{"compound": "freestanding HfO2 membrane with (001) faces and 6 cation layers, derived from the polar oIII polymorph (Pca2_1)", "system": "polar c axis, 1×2 supercell, 1 F⁻ adsorbed on the positive surface and as many O replaced by F on the negative surface per 52 Å² cell", "method": "r²SCAN+rVV10", "remark": "not checked against measurements", "mean cation Bader charge in cation layer 1 (counted from the polarization's positive face) [e]": 2.60, "mean cation Bader charge in cation layer 2 (counted from the polarization's positive face) [e]": 2.65, "mean cation Bader charge in cation layer 3 (counted from the polarization's positive face) [e]": 2.65, "mean cation Bader charge in cation layer 4 (counted from the polarization's positive face) [e]": 2.66, "mean cation Bader charge in cation layer 5 (counted from the polarization's positive face) [e]": 2.67, "mean cation Bader charge in cation layer 6 (counted from the polarization's positive face) [e]": 2.60}